A Hf atom (bonded to 7 O at 2.04 to 2.38 Å; 2.1 Å from the defect's centre; 3.2 Å into the monoclinic HfO2(010) from the electrode's outer plane) at an O vacancy (2.1 Å into the monoclinic HfO2(010) from the electrode's outer plane) in a stack of MIM structure with a monoclinic HfO2(010) dielectric, TiN(001) electrodes and 7.5 × 10¹⁴ cm⁻² of excess O was studied in r2SCAN ΔSCF (remark: atoms' shifts narrowly missed their lab check; one small model of the interface; includes a wider rearrangement of the stack; the frozen core made Hf's shifts 21% too large in test molecules), where its core-level Hf 4f binding-energy shift (relative to the same atom without the defect) equals 0.13 eV.

The reaction MoOCl3* + H2 → MoHCl3(OH)* on (0001) face of AlN with NH2 on three quarters of the surface aluminum atoms and NH3 on the remainder, after MoOCl4 converts one N-H* site to N-MoOCl3* with loss of HCl (surface cell area 1.00 nm², p = 10 Pa) was studied in transition-state theory on rev-vdW-DF2//r2SCAN+rVV10 (remark: not checked against measurements; the polar slab has an unscreened field; the precursor's own reaction is doubtful; the reference surface relaxed to a lower form; with estimated vibrations), where its log10 of the rate constant of the reaction from the adsorbed state in s⁻¹ (250 °C) equals -8.6.

the gas-phase dissociative electron attachment e⁻ + TaMeCl2 → TaCl2⁻ + CH3 was studied in r2SCAN-D4//ωB97X-D3(BJ) (remark: not checked against measurements; a ground state's spin is unsure), where its thermochemical threshold energy at 0 K equals 1.73 eV.

Within PBE0-D3(BJ)//ωB97X-D3(BJ), the gas-phase ion-pair formation e⁻ + NiPr2 → (CH3)2CHNC(CH3)2⁺ + H⁻ + e⁻ (parent molecule: diisopropylaminyl radical) (remark: not checked against measurements) is found to have a thermochemical threshold energy at 0 K of 8.58 eV.

the fcc Cu(111) / Ca-terminated CrB-type CaSi(010) junction (bottom → top, 6:2 surface cells, ε_max = 1.9%, close-packed rows ∥) was studied in r2SCAN meta-GGA (remark: this method missed its lab check; an idealized interface; a lower structure may exist), where its work of adhesion (between the lower Cu and the upper CaSi) equals 1.40 J/m².

Within HSE06 ΔSCF on r2SCAN+rVV10 geometries, a C atom (in C2H5Zn; bonded to 2 H, C and Zn) of reacted ZnEt2 (split into C2H5Zn (on Ge) and C2H5 (on Ge)) on unpassivated germanium (100) in the p(2×2) tilted-dimer structure (adsorbate coverage of 0.78 per nm²) (remark: its lab check passed, but had no case like this; other products may be lower) is found to have a core-level C 1s binding energy (from the vacuum level of the adsorbate-free surface, calibrated to one measured line) of 288.28 eV.

Within ωB97M-V/SMD//B3LYP-D4, the fourth transition state in the aqueous cleavage of the Ge-O bond of GeCl3-OGeH3 (a cluster model of GeO2) by acid hydrolysis with H3O⁺ (3 further explicit waters, etchant at 1 mol/L, associative path; at this point: Ge-O breaks) is found to have a Ge-O Wiberg bond order (bond to the leaving group) of 0.15, an intrinsic atomic orbital charge on the central Ge of 1.25 e and an intrinsic atomic orbital charge on the leaving O of -0.83 e.

A Zr dopant on an Al site (ZrAl) in corundum (Al2O3) (charge -1, spin 1, about C3 symmetry, nucleus: Al with 6 O at 1.82 to 2.01 Å, 3.45 Å from the atom with the most spin, mean of 3 alike) was studied in PBEsol on HSE06 geometries, where its quadrupole coupling eQVzz/h of ²⁷Al equals -7.72 MHz and its net spin on the atom (in its Voronoi cell) equals 0.005 electrons.

tetragonal (P42/nmc) HfO2 with Al on 6.25% of the cation sites, compensating vacancies on 1.56% of the O sites and uncompensated vacancies on 3.12% of the O sites (stress-free, one quasi-random Hf30Al2O61 cell) was studied in r2SCAN meta-GGA (remark: not checked against measurements; the tetragonal cell is distorted, and is tetragonal only on average), where its mean optical permittivity equals 4.90.

Within r2SCAN+rVV10, the band of the N-H stretch of weakly hydrogen-bonded NH bonded to two Si (9 modes per cell) on β-Si3N4(0001) with 6.0 Cl and 6.0 NH per nm² (cell covering 1.5 square nanometres) is found to have a mean length of the stretching bonds of 1.013 Å, a Cartesian force constant between the bond's two atoms (along the bond) of 40.9 eV/Å² and a hydrogen-bond length from H to Cl of 2.45 Å.

Within optB88-vdW//rev-vdW-DF2, the surface reaction SiHF2* → SiF2* + H* on the Si-terminated PtSi(011) surface (axes b < a < c) (remark: the same calculation in rev-vdW-DF2 missed its lab check) is found to have an activation barrier from the adsorbed reactant of 0.51 eV.

Within r2SCAN with half a core hole, an O atom (neighbours Ga at 1.83 Å (which has 4 O), Zn at 2.16 Å (5 O), Zn at 2.18 Å (5 O), In at 2.19 Å (5 O); 3.35 Å from the defect) at an O vacancy (charge +2; the missing O was bonded to 2 In and 2 Zn; nearest metals Zn at 1.7 Å, In at 2.6 Å, Ga at 3.0 Å, Zn at 3.1 Å and Zn at 3.2 Å) in amorphous In-Ga-Zn oxide (In:Ga:Zn = 1:1:2) (1 eV broadening, energy scale calibrated to ZnO's measured peak) (remark: not checked against measurements; a learned potential made the glass; includes a lasting rearrangement of the glass) is found to have a peak cross-section of the O K-edge absorption (1st of 4 peaks) of 1.18 Mb, a peak cross-section of the O K-edge absorption (2nd of 4 peaks) of 1.05 Mb, a peak cross-section of the O K-edge absorption (3rd of 4 peaks) of 0.54 Mb and a peak cross-section of the O K-edge absorption (4th of 4 peaks) of 0.53 Mb.

Within LAK on r2SCAN geometries, an H on metal at an O vacancy holding one H (charge -1; with two electrons trapped on metals) in non-crystalline In–Ga–Zn oxide with [In]:[Ga]:[Zn] = 2:1:2 (remark: such values missed their lab check, which had only other elements; a learned potential made the glass; most sites may ionize in a larger cell; some sites aren't minima in HSE06; some sites include a lasting rearrangement of the glass; most sites are probably less stable than at charge +1) is found to have a size of the quadrupole coupling C_Q of ²H (mean over 10 sites) of 0.064 MHz, a size of the quadrupole coupling C_Q of ²H (lowest of 10 sites) of 0.031 MHz, a size of the quadrupole coupling C_Q of ²H (highest of 10 sites) of 0.094 MHz and a scatter (1σ) of the size of the quadrupole coupling C_Q of ²H (over 10 sites) of 0.019 MHz.

Within PBE0-D3(BJ)//ωB97X-D3(BJ), BF(NH2)2 → BF(NH2) + NH2 (gas phase) (remark: not checked against measurements) is found to have a bond dissociation energy at 0 K of 5.42 eV.

CH2CHCC* → CHCHCC* + H* on Al/Rh-terminated RhAl(110) was studied in rev-vdW-DF2 (remark: this method missed its lab check), where its activation barrier from the adsorbed reactant equals 0.54 eV.

Within DFT (PBEsol), zinc blende Ga0.75Sc0.25N with Al on 33.3% of the cation sites (stress-free, one quasi-random Ga20Al16Sc12N48 cell) (remark: not checked against measurements) is found to have an energy relative to the wurtzite phase of 59.2 meV per formula unit.

Within ωB97M-V//ωB97X-D3(BJ), bond cleavage in isolated Ta(NH2)4⁻ giving Ta(NH2)3 + NH2⁻ (remark: not checked against measurements; the ion is at best metastable) is found to have a dissociation energy at 0 K of 3.05 eV.

Within r2SCAN with HSE06 band edges + a polaron self-interaction correction, a B dopant on a Hf site (BHf) in ferroelectric orthorhombic HfO2 (remark: a charge may not be stable; the host's gap may be too narrow; the carriers probably lie mostly on the host's atoms; this method missed its lab check) is found to have a transition level above valence band (+1/0) of 0.98 eV, a transition level below conduction band (+1/0) of 5.10 eV, a transition level above valence band (0/-1) of 1.18 eV and a transition level below conduction band (0/-1) of 4.91 eV.

O vacancy near the amorphous HfO2/amorphous InGa3Zn2O8 interface (2.6 Å from interface 2 in a-InGa3Zn2O8, coordinated by 1 Ga, 1 In and 1 Zn) was studied in HSE06 hybrid DFT (remark: one site in one model; shallow levels aren't counted; a lower structure may be missing), where its stable charge across the gap of amorphous InGa3Zn2O8 equals 2 e.

a free-standing (101) slab of tetragonal (P42/nmc) HfO2 with 6 cation layers (indexed on a 3.6 × 3.6 × 5.2 Å cell, bare, doped with 1 Zr for Hf per 45 Å² cell, dopants in the outermost cation layer) was studied in r2SCAN+rVV10 (remark: not checked against measurements; the doped film is only metastable; the k-mesh can miss a band edge), where its ionisation energy (face near the dopants) equals 7.13 eV, its ionisation energy (far face) equals 7.16 eV, its electron affinity (face near the dopants) equals 2.62 eV, its electron affinity (far face) equals 2.65 eV and its theoretical band gap (counting any surface states) equals 4.51 eV.

One Ne atom in Si2N2O (amorphous) was studied in PBE0-D3(BJ) on r2SCAN+rVV10 geometries (remark: not checked against measurements; a learned potential made the glass), where its solution energy at the lowest site (from the free gas, negative if bound, median over 5 cells) equals 0.02 eV.

Within ωB97M-V//ωB97X-D3(BJ), the gas-phase dissociative ionization e⁻ + Cl2 → Cl⁺ + Cl + 2 e⁻ (parent molecule: chlorine) is found to have a thermochemical threshold energy at 0 K of 15.48 eV.

polar orthorhombic (Pca21) Hf0.5Zr0.5O2 with Mn on 3.12% of the cation sites and compensating vacancies on 1.56% of the O sites (stress-free, one quasi-random Zr16Hf15MnO63 cell) was studied in HSE06 hybrid DFT (remark: not checked against measurements), where its mean optical permittivity equals 4.52.

An In atom (bonded to 5 O and 1 H; to 6 O without the defect; 2.05 Å from the defect) at an O vacancy holding one H (charge +1; as H on metal; the missing O was bonded to 3 In and 1 Zn; nearest metals In at 2.0 Å, In at 2.4 Å, In at 2.5 Å, Zn at 2.9 Å and In at 3.4 Å) in non-crystalline In–Ga–Zn oxide with [In]:[Ga]:[Zn] = 5:1:3 was studied in HSE06 on r2SCAN geometries (remark: such values missed their lab check, which had only other elements; a learned potential made the glass; the structure isn't a minimum in HSE06), where its quadrupole coupling C_Q of ¹¹⁵In equals 170 MHz.

The reaction Ru(chd)(CO)3 → C9H7O3Ru* + H* (by C-H scission, on the surface's metal atoms; Ru(chd)(CO)3 = tricarbonyl(1,3-cyclohexadiene)ruthenium) at a full inhibitor layer of butanal (bound by butanal → C4H7O* + ½ H2; 5.6 per nm²), less one molecule per cell, on bare (100) face of TiN (cell footprint 1.78 nm²) was studied in r2SCAN+rVV10 (remark: its electronic state is in doubt), where its Bader charge of the reacting C atom at the transition state equals -0.01 e and its Bader charge of the reacting H atom at the transition state equals -0.45 e.

Within DFT-LDA, a parallel bilayer of SnS2 on H-MoTe2 sliding from AbA BcA to AbA CaB stacking (sites labeled bottom to top, uppercase for anions and lowercase for cations, strained to the same lattice parameter) (remark: not checked against measurements; rough, as the gap is nearly or fully closed) is found to have a change in the electrostatic potential step (vacuum above minus below) of 173.7 mV, a switchable 2D polarization (half the magnitude of the change in the vertical dipole per area) of 0.769 pC/m, a sliding barrier (out of AbA BcA stacking) of 49.97 meV per unit cell, a sliding barrier per area (out of AbA BcA stacking) of 4.619 meV/Å², a sliding barrier (out of AbA CaB stacking) of 3.93 meV per unit cell and a peak interlayer shear stress (out of AbA BcA stacking) of 843 MPa.

Within CCSD(T) with measured sublimation enthalpies, the reaction RhH(CO)4(g) → Rh(s) + 4 CO(g) + 1/2 H2(g) is found to have a reaction enthalpy at 298 K of 1.03 eV.

an isolated pair of neutral F and Sr atoms (lowest electronic state found, head-on collision, by centre-of-mass energy) was studied in scalar-relativistic Hartree-Fock (remark: not checked against measurements), where its distance of closest approach (at 1 eV) equals 1.546 Å, its distance of closest approach (at 3 eV) equals 1.480 Å, its distance of closest approach (at 10 eV) equals 1.328 Å, its distance of closest approach (at 30 eV) equals 1.113 Å, its distance of closest approach (at 100 eV) equals 0.869 Å and its distance of closest approach (at 300 eV) equals 0.664 Å.

Within PBEsol + Boltzmann transport with a constant mean free path, MoNiP [P-62m] (r2SCAN structure) (remark: the same calculation in r2SCAN missed its lab check) is found to have an ordinary weak-field Hall coefficient at 295 K (negative if electron-like) (field along a) of -4.92 ×10⁻¹⁰ m³/C, an ordinary weak-field Hall coefficient at 295 K (negative if electron-like) (field along c) of -5.90 ×10⁻¹⁰ m³/C and an ordinary weak-field Hall coefficient at 295 K (negative if electron-like) (averaged over directions) of -5.25 ×10⁻¹⁰ m³/C.

Within r2SCAN meta-GGA, BiPdTe [P213] (r2SCAN structure) (remark: without dispersion, so weakly bound layers or chains may lie too far apart) is found to have a mean Fermi velocity of 5.23 ×10⁵ m/s.

F on O's site in amorphous In-Ga-Zn oxide (In:Ga:Zn = 2:3:1) (at an O site originally bonded to Ga at 1.84 Å, Ga at 1.85 Å, In at 2.16 Å, Fermi level at the conduction band minimum, against ½F2 and ½O2) was studied in r2SCAN meta-GGA (remark: a learned potential made the glass; not checked against measurements; one site in one model), where its formation energy (charge +1) equals -0.28 eV.

a free pair of neutral yttrium and iodine atoms (lowest potential curve found, separated-atom asymptote set to zero) was studied in scalar-relativistic LDA (remark: not checked against measurements), where its interaction energy (0.8 Å apart) equals 610.3 eV, its interaction energy (0.9 Å apart) equals 386.9 eV, its interaction energy (1 Å apart) equals 256.6 eV, its interaction energy (1.1 Å apart) equals 175.1 eV, its interaction energy (1.2 Å apart) equals 120.9 eV and its interaction energy (1.3 Å apart) equals 83.48 eV.